Computed values

[transition-state theory on r2SCAN+rVV10] a single Ta adatom on W(110) under 3% of biaxial compression (remark: not checked against measurements): rate constant k_hop(25 °C) per path, easiest direction = 1.4 s⁻¹, rate constant k_hop(100 °C) per path, easiest direction = 370 s⁻¹, rate constant k_hop(250 °C) per path, easiest direction = 210000 s⁻¹, rate constant k_hop(400 °C) per path, easiest direction = 7.1e+06 s⁻¹
[transition-state theory on r2SCAN+rVV10 with RPBE's prefactor] single lead atom on the (111) face of nickel (remark: this method missed its lab check on barriers; only a scale, as the barrier is under 3 kT): rate constant k_hop(25 °C) per path, easiest direction = 7.8e+10 s⁻¹, rate constant k_hop(100 °C) per path, easiest direction = 1.2e+11 s⁻¹, rate constant k_hop(250 °C) per path, easiest direction = 2e+11 s⁻¹, rate constant k_hop(400 °C) per path, easiest direction = 2.6e+11 s⁻¹
[transition-state theory on PBEsol] individual silver atom adsorbed on the (111) surface of rhodium under an equibiaxial compressive strain of 3% (remark: not checked against measurements; only a scale, as the barrier is under 3 kT): rate constant k_hop(100 °C) per path, easiest direction = 1.1e+11 s⁻¹, rate constant k_hop(250 °C) per path, easiest direction = 2.2e+11 s⁻¹, rate constant k_hop(400 °C) per path, easiest direction = 3.3e+11 s⁻¹
[transition-state theory on PBEsol] one W atom adsorbed on two Ru monolayers grown pseudomorphically on Cu(111) (remark: not checked against measurements; the adatom is partly embedded, or the surface buckles under it; probably depends on the cell's size; the added element's arrangement is assumed; the prefactor is assumed, and may be tenfold off): rate constant k_hop(25 °C) per path, easiest direction = 4.5 s⁻¹, rate constant k_hop(100 °C) per path, easiest direction = 1600 s⁻¹, rate constant k_hop(250 °C) per path, easiest direction = 1.3e+06 s⁻¹, rate constant k_hop(400 °C) per path, easiest direction = 5.9e+07 s⁻¹
[transition-state theory on RPBE with r2SCAN+rVV10's prefactor] a single P adatom on Ru(0001) (remark: the same calculation in r2SCAN+rVV10 missed its lab check on barriers): rate constant k_hop(25 °C) per path, easiest direction = 200000 s⁻¹, rate constant k_hop(100 °C) per path, easiest direction = 6.4e+06 s⁻¹, rate constant k_hop(250 °C) per path, easiest direction = 3.3e+08 s⁻¹, rate constant k_hop(400 °C) per path, easiest direction = 3e+09 s⁻¹
[transition-state theory on RPBE with r2SCAN+rVV10's prefactor] single osmium atom on the (100) face of platinum (remark: the same calculation in r2SCAN+rVV10 missed its lab check on barriers; the adatom is metastable, as it's lower once it enters or rearranges the surface): rate constant k_hop(25 °C) per path, easiest direction = 5.4e-13 s⁻¹, rate constant k_hop(100 °C) per path, easiest direction = 5e-08 s⁻¹, rate constant k_hop(250 °C) per path, easiest direction = 0.023 s⁻¹, rate constant k_hop(400 °C) per path, easiest direction = 31 s⁻¹
[transition-state theory on PBEsol with r2SCAN+rVV10's prefactor] isolated Au adatom on hydroxylated α-Al2O3(0001) with 15.3 bridging OH per nm² (remark: the same calculation in r2SCAN+rVV10 missed its lab check on barriers): rate constant k_hop(25 °C) per path, easiest direction = 160000 s⁻¹, rate constant k_hop(100 °C) per path, easiest direction = 4.2e+06 s⁻¹, rate constant k_hop(250 °C) per path, easiest direction = 1.8e+08 s⁻¹, rate constant k_hop(400 °C) per path, easiest direction = 1.4e+09 s⁻¹
[transition-state theory on r2SCAN+rVV10] a single Ge adatom on Al(110) (remark: this method missed its lab check on barriers; the search for paths was incomplete; a saddle lies slightly off the traced path): rate constant k_hop(25 °C) per path, easiest direction = 0.59 s⁻¹, rate constant k_hop(100 °C) per path, easiest direction = 200 s⁻¹, rate constant k_hop(250 °C) per path, easiest direction = 150000 s⁻¹, rate constant k_hop(400 °C) per path, easiest direction = 6.2e+06 s⁻¹